We ran r²SCAN on NiInSb (F-43m) and found that its density ρ is 8.14 g/cc, its signed distance to the hull of all other phases (positive above) is 63 meV atom⁻¹, its E_coh is 3.37 eV per atom and its density of states at the Fermi energy is 0.34 per eV per atom.

We ran r²SCAN on Co3Ni3Ti2 (P-6m2) and found that its density ρ is 8.07 g/cc, its signed distance to the hull of all other phases (positive above) is 59 meV atom⁻¹, its E_coh is 4.96 eV per atom and its density of states at the Fermi energy is 0.60 per eV per atom.

We ran r²SCAN on B5V2 (C2/m) and found that its density ρ is 4.85 g/cc, its signed distance to the hull of all other phases (positive above) is 39 meV atom⁻¹, its E_coh is 6.36 eV per atom and its density of states at the Fermi energy is 0.35 per eV per atom.

We ran r²SCAN on Ca7F16Gd (P-6m2) and found that its density ρ is 4.08 g/cc, its signed distance to the hull of all other phases (positive above) is 242 meV atom⁻¹ and its density of states at the Fermi energy is 0.27 per eV per atom.

We ran PBE0 on La23RuO24(O2)12 (Pm) and found that its density ρ is 6.09 g/cc and its signed distance to the hull of all other phases (positive above) is 48 meV atom⁻¹.

We ran r²SCAN+rVV10 on CsF6Ta (R-3) and found that its density ρ is 5.16 g/cc, its signed distance to the hull of all other phases (positive above) is -63 meV atom⁻¹ and its E_coh is 5.33 eV per atom.

When NRuSc10Sn5 (Cm) is calculated with r²SCAN, the density ρ is 5.36 g/cc, the E_coh is 4.83 eV per atom and the density of states at the Fermi energy is 0.386 per eV per atom.

When B3Be2Cu3Te8 (P-4) is calculated with r²SCAN+rVV10, the density ρ is 6.04 g/cc, the signed distance to the hull of all other phases (positive above) is 121 meV atom⁻¹ and the E_coh is 3.69 eV per atom.

When AsCoHf (F-43m) is calculated with r²SCAN, the density ρ is 10.81 g/cc, the signed distance to the hull of all other phases (positive above) is -50 meV atom⁻¹ and the E_coh is 5.47 eV per atom.

We ran r²SCAN on Ni3Pr4Th3 (P63mc) and found that its density ρ is 8.91 g/cc, its signed distance to the hull of all other phases (positive above) is 29 meV atom⁻¹ and its density of states at the Fermi energy is 0.92 per eV per atom.

In the lab, GeSe (Pnma) shows a density of 5.6 g/cm³. When alpha-GeSe (Pnma) is calculated with r²SCAN+D4, the density ρ is 5.25 g/cc and the signed distance to the hull of all other phases (positive above) is 18 meV atom⁻¹.

We ran r²SCAN on O5Pm4Se (P-3m1) and found that its density ρ is 7.26 g/cc and its signed distance to the hull of all other phases (positive above) is 16 meV atom⁻¹.

When BeLu2O4 (Pnma) is calculated with r²SCAN, the density ρ is 8.36 g/cc, the signed distance to the hull of all other phases (positive above) is 72 meV atom⁻¹ and the E_coh is 6.94 eV per atom.

When In3Ir9K3Sn8 (R32) is calculated with r²SCAN, the density ρ is 9.39 g/cc, the signed distance to the hull of all other phases (positive above) is 57 meV atom⁻¹, the E_coh is 4.56 eV per atom and the density of states at the Fermi energy is 0.66 per eV per atom.

We ran r²SCAN on As4B18HgP16 (P-42m) and found that its density ρ is 3.92 g/cc, its signed distance to the hull of all other phases (positive above) is 28 meV atom⁻¹ and its E_coh is 4.92 eV per atom.

We ran r²SCAN on BiNa2O6Sb (P21/c) and found that its density ρ is 6.49 g/cc and its E_coh is 3.89 eV per atom.